First-principles data

BaMoS4 (space group I4_1/a), (001) surface | r2SCAN+rVV10 | semilocal ionisation energy: 5.89 eV | semilocal electron affinity: 4.71 eV
Cd2Zn5Cl12 (space group Cm) | r2SCAN+rVV10 | formation energy: -1.3 eV/atom
beta-SnSe | optB86b-vdW | formation energy: -0.5 eV/atom [experiment: formation enthalpy = -94.5 kJ/mol (β, 298 K)]
TiGe6NbMoF24 (space group P-1) | r2SCAN+U+rVV10 | formation energy: -2.7 eV/atom